DFT results

BHCl2 adsorbed on Co(0001) by r2SCAN+rVV10//rev-vdW-DF2 (remark: the same calculation in rev-vdW-DF2 missed its lab check) => adsorption energy (negative if bound) -1.89 eV, formation energy (against HCl(g), BH3(g) and H2(g)) -3.66 eV
isolated slab with 6 metal-atom layers built from bulk ferroelectric Pca21 HfO2 in the (100) orientation, polar axis c, 1×2 cell, bare, doped with 2 Y for Hf and 1 O vacancy per 51 Å² cell, dopants in the second cation layer by r2SCAN+rVV10 (remark: this method missed its lab check; the doped film is only metastable with the dopants in the middle) => segregation energy from the film's middle (negative if favorable) -0.208 eV per Y
ion-pair dissociation of gaseous MoCl into Mo⁺ and Cl⁻ by electron impact by r2SCAN-D4//ωB97X-D3(BJ) (remark: not checked against measurements) => thermochemical threshold energy at 0 K 7.67 eV
the asymmetric 50.1° grain boundary (2 -3 0)/(-2 8 -7) (Σ39) in fluorite CoSi2 by DFT (r2SCAN) (remark: a lower structure may exist) => excess volume per area 0.19 Å, shortest Si-Si distance 2.31 Å, shortest Si-Co distance 2.14 Å, shortest Co-Co distance 2.53 Å
the aqueous reaction H2O + In(OH)2(PH2)(H2O) → PH3 + In(OH)3(H2O), undissociated molecules at 1 mol/L in pure water, no explicit solvent by ωB97M-V/C-PCM//B3LYP-D4 (remark: checked against only a few measurements) => Gibbs energy of reaction at 25 °C 24.3 kJ/mol
P21/c phase of ZrO2, clamped to the polar phase's (111) plane at 0% biaxial strain, in its own lowest orientation by DFT (LDA) (remark: not checked against measurements; the monoclinic phase is strongly distorted) => shortest edge of the pseudocubic cell 5.045 Å, middle edge of the pseudocubic cell 5.148 Å, longest edge of the pseudocubic cell 5.338 Å
D0a MoNi3, r2SCAN structure, axes a < c < b by HSE06 + Boltzmann transport with a constant mean free path (remark: the same calculation in r2SCAN missed its lab check; so anisotropic that a polycrystal's value can lie far from the mean) => apparent carrier density from the size of the mean Hall coefficient at 295 K 12.4 ×10²² cm⁻³, Hall mobility at 295 K per nm of mean free path 0.483 cm²/(V s)
Mo(110), with half a layer of O in threefold hollows (2×1), W atom (bonded to 6 F, and to O of the surface) of intact adsorbed WF6, coverage 0.89 per nm² by RPBE ΔSCF on r2SCAN+rVV10 geometries (remark: not checked against measurements; less sure for a transition metal in a compound) => core-level W 4f7/2 binding-energy shift (relative to W bonded to 6 F in gaseous WF6, after adding the adsorbate-free surface's work function) -5.44 eV
aq. reaction producing SiCl(OH)2(GeH3) + GeH3Cl from Cl2 + Si(OH)2(GeH3)2, undissociated molecules at 1 mol/L in pure water, no explicit solvent by r2SCAN-D4/SMD//B3LYP-D4 (remark: checked against only a few measurements) => Gibbs energy of reaction at 25 °C -361.8 kJ/mol
SiHBr* on tetragonal MoSi2(110) (Mo/Si termination) by optB88-vdW//rev-vdW-DF2 (remark: the same calculation in rev-vdW-DF2 missed its lab check; some starts fell apart, so it may be short-lived) => formation energy (against SiH4(g), HBr(g) and H2(g)) -1.83 eV
NH2/a-SiO2 with 4.1 surface OH groups per nm², coverage 0.69 per nm², intact by HSE06-D3//r2SCAN+rVV10 (remark: the same calculation in r2SCAN+rVV10 missed its lab check; one small patch, and a learned potential made the glass; the surface is metastable, as it has a lower form) => adsorption energy (negative if bound) -0.74 eV
antipolar orthorhombic (Pbca) HfO2 with Lu on 12.5% of the cation sites and Nb on 12.5% of the cation sites, stress-free, one quasi-random Hf24Lu4Nb4O64 cell by r2SCAN+rVV10 => mean Bader charge of Lu 2.22 e, mean Bader charge of Hf 2.73 e, mean Bader charge of Nb 2.88 e, mean Bader charge of O -1.34 e
h-BN-like ZnO with 16.7% Mg substitution on the cation sublattice, layers constrained to be planar, clamped to the wurtzite phase's (0001) plane at -3% biaxial strain, one quasi-random Zn40Mg8O48 cell by DFT (PBEsol) (remark: not checked against measurements) => energy relative to the wurtzite film 345.1 meV per formula unit
A-type La2O3, complex formed by a silicon dopant on a lanthanum site and the hydrogen interstitial, in its lowest form at each charge by DFT (r2SCAN) (remark: not checked against measurements) => transition level above valence band (0/-2) 4.03 eV, pressure coefficient of the transition level's height above the valence band (0/-2) 25 meV/GPa, pressure coefficient of the transition level's depth below the conduction band (0/-2) -23 meV/GPa
monoclinic HfO2 (space group P21/c), C on O's site next to S on O's site, charge +4, at a 3-fold site of O, C1 symmetry, local vibrational mode: the 2nd highest of 3, mainly a stretch of O-C by DFT (r2SCAN) (remark: its lab check passed, but had no case like this) => harmonic wavenumber 1134 cm-1, harmonic wavenumber (¹³C in place of ¹²C at the defect's C) 1104 cm-1, harmonic wavenumber (¹⁸O in place of ¹⁶O at an O 1.34 Å from the defect's C) 1117 cm-1
a parallel bilayer of BN sliding from Ab Bc to Ab Ca stacking, at +4% biaxial strain, sites lettered from the bottom, anions in capitals by optB86b-vdW (remark: not checked against measurements) => lattice constant (fixed at the lone layer's with this strain) 2.611 Å, change in the electrostatic potential step (vacuum above minus below) -341.7 mV, switchable 2D polarization (half the magnitude of the change in the vertical dipole per area) 1.513 pC/m, 2D elastic constant C11 of one layer 220.9 N/m, 2D elastic constant C12 of one layer 25.2 N/m
hydroxylated α-Al2O3 substrate, (0001) face, bridging OH site density 15.3 nm⁻², reaction O-H* + Ru(EtCp)(dmpd) → O-Ru(EtCp)* + Hdmpd (first ligand exchange; dmpd = 2,4-dimethylpentadienyl), 1.37 nm² cell by RPBE//r2SCAN+rVV10 (remark: r2SCAN+rVV10 missed its lab check on barriers; a higher saddle may lie on the way; a lower path may exist; the saddle covers only part of the step) => activation barrier (from the adsorbed state) 3.45 eV, transition-state energy (relative to the separated reactants) 3.75 eV, reverse barrier (from the adsorbed products) 0.61 eV
zinc-blende InP (space group F-43m), antimony dopant on an indium site, neutral, 1e20 defects/cm³ by r2SCAN + T-matrix and Boltzmann transport (remark: this method missed its lab check) => mean phonon-defect scattering rate from the mass change alone (0.5 THz) 0.00019 ns⁻¹, mean phonon-defect scattering rate from the mass change alone (1 THz) 0.0046 ns⁻¹, mean phonon-defect scattering rate from the mass change alone (1.5 THz) 0.060 ns⁻¹, mean phonon-defect scattering rate from the mass change alone (2 THz) 0.44 ns⁻¹, mean phonon-defect scattering rate from the mass change alone (3 THz) 0.40 ns⁻¹
4H-SiC, complex formed by antisite carbon on the silicon sublattice and a silicon vacancy, 4H polytype, charge -1, Cs symmetry, local vibrational mode: the 3rd highest of 3, mostly of atoms other than the defect's C, in a phonon gap by DFT (r2SCAN) (remark: its lab check passed, but had no case like this; the ground state's spin is unsure) => harmonic wavenumber 646 cm-1, harmonic wavenumber (¹³C in place of ¹²C at the defect's C) 646 cm-1
a-In-Ga-O (cation ratio In:Ga = 1:1), O atom (neighbours Ga at 1.80 Å (which has 4 O), Ga at 2.08 Å (5 O), In at 2.14 Å (4 O); 3.62 Å from the defect) at an O vacancy holding one H (charge 0; as H on metal; the missing O was bonded to 2 In and 1 Ga; nearest metals Ga at 1.8 Å, In at 2.3 Å, In at 2.6 Å, In at 3.7 Å and In at 3.7 Å) by DFT (r2SCAN) (remark: not checked against measurements; a learned potential made the glass; it may ionize in a larger cell; this form is never the stable one in HSE06) => isotropic ¹⁷O hyperfine coupling -94.0 MHz, principal ¹⁷O hyperfine value (smallest in size) -80.0 MHz, principal ¹⁷O hyperfine value (middle in size) -81.0 MHz, principal ¹⁷O hyperfine value (largest in size) -121 MHz
Ru growth on Ru(0001) by thermal ALD, half-cycle A: Ru3(CO)12, half-cycle B: (CH3)3CNH2, doses: 10 Pa for 2 s then 100 Pa for 10 s, with 5 s purges by a mean-field microkinetic model on optB88-vdW//rev-vdW-DF2 (worse than guessing on published processes) (remark: this model missed its lab check; the model has no sink for the precursor's carbon, so any that stays limits growth; unlimited, CVD-like growth from an endless supply of gas, with solid C favoured; not yet steady) => net Ru growth per cycle (100 °C) 1.5 atoms/nm²
the gas-phase dissociative electron attachment e⁻ + WPhF5 → WPhF4⁻ + F by PBE0-D3(BJ)//ωB97X-D3(BJ) (remark: not checked against measurements) => thermochemical threshold energy at 0 K 1.96 eV
one Ga atom on free-standing monolayer 1H-MoS2 with two S vacancies, one in each face and as close as they can be by HSE06+rVV10 on r2SCAN+rVV10 geometries (remark: the same calculation in r2SCAN+rVV10 missed its lab check) => binding energy (at its deepest site, against the free atom, positive if bound) 2.69 eV, energy relative to the free atom (at the transition state for passing through) 0.01 eV, energy relative to an adatom on the pristine sheet (at its deepest site) -1.19 eV, energy relative to an adatom on the pristine sheet (at the transition state for passing through) 1.52 eV
Ti monomer on Ir(111) by RPBE (remark: the same calculation in r2SCAN+rVV10 missed its lab check on metal adatoms) => adsorption energy from the free atom (negative if bound) -6.093 eV